| Crystal | Space group | System | Method | Remark | Surface energy [J/m2] |
|---|---|---|---|---|---|
| alpha-NbPd₃(100) surface | - | 7.9 Å slab | SevenNet-0 (machine-learned potential) | - | 1.38 |
| YScN2 | P4/mmm | (110) surface, 7.0 Å film | LDA | doubtful: it includes the strain energy of another functional's geometry | 1.29 |
| PbSi₂(112̄0) surface | P3m1, no. 156 | 4.2 Å slab | PET-OMat-S (machine-learned potential) | - | 0.59 |
| MnZnTe2 | Pnnm | (001) surface, 4.2 Å film | PBE | doubtful: it includes the strain energy of another functional's geometry | -0.13 |
| TiN (titanium(III) nitride) | - | (110) slab, 6.0 Å slab | rev-vdW-DF2 | doubtful: it includes the strain energy of another functional's geometry | 3.12 |
| TiNbSi₄(110) surface | F222, no. 22 | 6.3 Å slab | PBE | - | 2.36 |
| PdNi | R-3m | (10-10) surface, 4.7 Å film | EAM (force field) | - | 1.70 |
| In₄AlP₂As₃(100) surface | C2, no. 5 | 9.4 Å slab | PBE | doubtful: it includes the strain energy of another functional's geometry | 0.71 |
| MgSnO₂(010) surface | P2₁/m, no. 11 | 5.3 Å slab | r²SCAN | doubtful: it includes the strain energy of another functional's geometry | 0.95 |
| Zr2Si | I4/mcm | (101) surface, 6.2 Å film | PBE | doubtful: it includes the strain energy of another functional's geometry | 2.07 |
| Al₂NP(112̄0) surface | P3m1, no. 156 | 7.0 Å slab | r²SCAN | - | 0.44 |
| hexagonal La2O3 | P-3m1 | (11-20) surface, 5.9 Å film | PBE | doubtful: it includes the strain energy of another functional's geometry | 1.01 |
| Si2As2O | Cmc21 | (010) surface, 6.3 Å film | PBEsol | - | 0.17 |
| MoGeSi | P21/m | (010) surface, 6.8 Å film | LDA | doubtful: it includes the strain energy of another functional's geometry | 2.28 |
| PtNiGe₂(010) surface | Pmc2₁, no. 26 | 6.0 Å slab | PBEsol | - | 1.89 |
| Tl2As2TiS6 | P-3 | (10-10) surface, 5.7 Å film | PBE | - | 0.23 |